formula	space group	theory	remark	magnetic moment [μB/atom]
Zr3Mo2Al3B	Cmcm, orthorhombic	r²SCAN	the magnetic order is undecided	0.07
Cs3KTe2	Cmcm, orthorhombic	r²SCAN	-	0.00
K2NiAs2	Cmcm, orthorhombic	r²SCAN+rVV10	-	0.00
K2Ni3As3	P-6m2, hexagonal	r²SCAN+rVV10	-	0.00
NaPtB	P213, cubic	r²SCAN	-	0.00
Bi3TeBr7	P-3m1, trigonal	HSE06+D3	-	0.00
Cu2CdGa2Te5	C2, monoclinic	r²SCAN	-	0.00
Zr3Tl	Pm-3m, cubic	r²SCAN	-	0.00
LaMgNSe	P3m1	r²SCAN	-	0.00
V2WOs2Si	P-3m1, trigonal	r²SCAN	-	0.00
NaIn2Pb	P4/mmm, tetragonal	GGA-PBE	-	0.00
hexagonal cesium magnesium chloride	-	r²SCAN	-	0.00
Ca2HgN	R-3m, rhombohedral	r²SCAN+rVV10	-	0.00
NaNbS2	P63/mmc, hexagonal	r²SCAN	-	0.00
Cs2LiRhCl6	Fm-3m, cubic	r²SCAN+rVV10	-	0.00
LiCaFeAs2	P2/m, monoclinic	r²SCAN	-	0.00